Computed values

We ran DFT (r2SCAN) on NaBiO₂ in P2₁/m and found that its formation energy is -1.34 eV per atom.
We ran DFT (PBEsol) on Mg₂SnZrO₆ in I4/m and found that its formation energy is -2.35 eV per atom.
When a (100) slab of Ba₂CdAs₂ in Cmc2₁ (d_slab = 9.1 Å) is calculated with DFT (r2SCAN), the ionization energy is 3.43 eV.
When a neutral Au vacancy (next to 10 Au and 2 Ga) in Au5Ga in R32 (24-atom cell, Ga-rich) is calculated with DFT (PBEsol), the formation energy is 0.39 eV.
When Zn₂La in Fd3̄m is calculated with DFT (PBE), the density of states within about 0.4 eV of the Fermi level is 0.615 states/eV per atom.
We ran SCAN on PtPdSi₂ in Pm (remark: doubtful: it includes the strain energy of another functional's geometry) and found that its formation energy is -0.72 eV per atom.
When Sb₄SeTe₅ in P2/m is calculated with rev-vdW-DF2, the lattice constant a is 7.388 Å, the lattice constant b is 4.271 Å, the lattice constant c is 10.37 Å and the β of the conventional cell is 103.5 °.
We ran DFT (r2SCAN) on HfZr₃O₈ in I4̄2m and found that its electron effective mass is 0.87 electron masses.
We ran MACE-MPA-0 (machine-learned potential) on Sb at the Ge position (SbGe) (site 5 of 15) in SnGe₁₅ in P3m1 (substitution level 1/45) and found that its substitution energy is 0.35 eV.
We ran DFT (PBEsol) on a neutral Pt vacancy (VPt) (site 5 of 7) in Pt₇PdGeSi₇ in Pm (32-atom supercell) and found that its mean outward shift of the defect site's first shell of neighbours is -0.115 Å and its largest shift of a host atom is 0.413 Å.
When a freestanding sheet of GeBi₂Te₄ (in-plane strain εxx = εyy = +1%) is calculated with hybrid DFT (HSE06) (remark: doubtful), the ionization energy is 5.51 eV.
When a (112̄0) slab of Ga₂AlP₂As in P3m1 (d_slab = 3.9 Å) is calculated with rSCAN, the ionization energy is 5.92 eV.